Calculated properties

Q: What does r²SCAN give for Hg substituting for In (Hg(In)) in delafossite CuInO₂ (R3̄m) (substitution level 1/7)?
A: The substitution energy is 3.92 eV.

Task: estimate the GGA-PBEsol result for Pb substituting for Ga in Y2ScGaN4 (R3m) (1 in 4).
Answer: substitution energy 2.61 eV

Task: estimate the LDA result for HfMoC (P3m1).
Answer: density of states within about 0.4 eV of the Fermi level 0.624 states/eV per atom

Task: estimate the GGA-PBEsol result for a monoclinic PtNiGe₂(010) slab (P2₁/m) (5.4 Å thick film).
Answer: surface energy 1.53 J/m²

Task: estimate the LDA result for monoclinic Al₅In₃N₈ (Cm) (remark: doubtful: it includes the strain energy of another functional's geometry).
Answer: energy of mixing from InN and AlN in the P63mc structure 50.34 meV/atom

Q: What does r²SCAN+rVV10 give for monoclinic Sn₂PbSiGe₄ (Pm)?
A: The density of states within about 0.4 eV of the Fermi level is 0.087 states/eV per atom.

Task: estimate the PET-OMat-S (machine-learned potential) result for trigonal TiTaAlC (P3̄m1).
Answer: volume 14.3 Å³ per atom

Task: estimate the r²SCAN+D3(BJ) result for a nanosheet of monoclinic PbGa₂GeTe₂ (C2/m) (1 layer thick).
Answer: cleavage energy 0.25 J/m²

Q: What does MACE-MPA-0 (machine-learned potential) give for a neutral vacant Ge site (Va(Ge)) in orthorhombic W₂Si₃Ge (Amm2) (36-atom simulation cell, with respect to the elemental phases)?
A: The defect formation energy is 1.24 eV.

Task: estimate the r²SCAN result for a neutral vacant Mo site (Va(Mo)) (next to 4 Ag, 4 Ir, 1 Mo and 3 W) in monoclinic W₄Mo₂Ir₃Ag₃ (Pm) (24 atoms per supercell).
Answer: mean outward shift of the defect site's first shell of neighbours -0.019 Å and largest shift of a host atom 0.127 Å

Task: estimate the BLYP result for the (11-20) surface of CuNiSeTe (R3m) (7.3 Å film).
Answer: work function 4.37 eV

Q: What does r²SCAN+D3(BJ) give for a nanosheet of monoclinic Sb₄Se₃Te₃ (Cm) (2-layer stack) (remark: doubtful)?
A: The electron affinity is 4.67 eV.

Task: estimate the EAM (force field) result for the (10-10) surface of TiAl (P-3m1) (5.1 Å film).
Answer: surface energy 1.08 J/m²

Task: estimate the LDA result for a trigonal Au₂Cu(0001) slab (P3̄m1) (6.6 Å thick film) (remark: doubtful: it includes the strain energy of another functional's geometry).
Answer: surface energy 0.95 J/m²

Task: estimate the PBE+D3(BJ) result for a neutral O interstitial in Bi3SbSTe5 (P1) (30-atom cell, from the pure elements).
Answer: defect formation energy -0.72 eV

Q: What does GGA-PBE give for the (11-20) surface of TaNbC2 (P-6m2) (5.6 Å film)?
A: The surface energy is 2.08 J/m².

Task: estimate the PBE+D3 result for a wurtzite ZnS(101̄0) slab (13.1 Å thick film).
Answer: electron affinity 3.60 eV
Experiment gives ZnS (zincblende, F-43m) an electron affinity of 3.9 eV.

Q: What does rev-vdW-DF2 give for As substituting for Se (site 1 of 6) in PdTaNbSe6 (Cm) (1 in 30) (remark: doubtful: it includes the strain energy of another functional's geometry)?
A: The substitution energy is 1.21 eV.

Q: What does GGA-PBE give for monoclinic ZrNiGeSi (Pm)?
A: The density of states within about 0.4 eV of the Fermi level is 0.526 states/eV per atom.

Task: estimate the MACE-MPA-0 (machine-learned potential) result for Co substituting for Fe in C15 HfFe2 (Fd-3m) (1 in 16).
Answer: substitution energy -0.05 eV

Q: What does GGA-PBEsol give for the (010) surface of Nb2AsP (Imm2) (5.1 Å film)?
A: The density of states within about 0.2 eV of the Fermi level is 0.943 states/eV per atom.

Task: estimate the GGA-PBEsol result for ScInN2 (P4/mmm).
Answer: computed smallest direct gap 0.952 eV

Task: estimate the r²SCAN+D3(BJ) result for a monoclinic NaN₃(100) slab (C2/m) (17.7 Å thick film) (remark: doubtful: it includes the strain energy of another functional's geometry).
Answer: surface energy 0.27 J/m²

Task: estimate the GGA-PBEsol result for Zn substituting for Li (Zn(Li)) (site 1 of 2) in rhombohedral Li₂TaNbO₆ (R3) (substitution level 1/8).
Answer: substitution energy 2.95 eV

Task: estimate the GGA-PBE result for Co substituting for Cu (Co(Cu)) in cubic CuS₂ (Pa3̄) (substitution level 1/8).
Answer: substitution energy -0.87 eV

Q: What does GGA-PBEsol give for a neutral vacant Sc site (Va(Sc)) in rhombohedral ScAlCTe (R3m) (28-atom simulation cell, with respect to the elemental phases)?
A: The defect formation energy is 6.03 eV.

Task: estimate the r²SCAN result for an orthorhombic SiO₂(100) slab (Pna2₁) (10.2 Å thick film).
Answer: electron affinity 4.27 eV
As measured, SiO2 (amorphous) has an electron affinity of 0.9 eV (300 K, approximate).

Q: What does r²SCAN give for orthorhombic TiNiGe₂ (Pmn2₁)?
A: The volume is 14.7 Å³ per atom.

Q: What does GGA-PBE give for a neutral vacant Al site (Va(Al)) (site 2 of 3) in monoclinic Al₅InN₆ (P2/m) (24 atoms per supercell) (remark: doubtful)?
A: The net spin moment of the cell is 0.913 μB.

Q: What does r²SCAN give for tetragonal Pb₂HfTiO₆ (I4mm)?
A: The computed band gap is 2.67 eV.

Task: estimate the GGA-PBEsol result for S substituting for N (S(N)) (site 2 of 2) in δ3-MoN (substitution level 1/16).
Answer: density of states within about 0.4 eV of the Fermi level 0.435 states/eV per atom

Q: What does GGA-PBEsol give for neutral antisite As on the Ga sublattice (As(Ga)) in CuPt-ordered InGaAs₂ (28-atom simulation cell, with respect to the elemental phases) (remark: doubtful)?
A: The defect formation energy is 1.55 eV.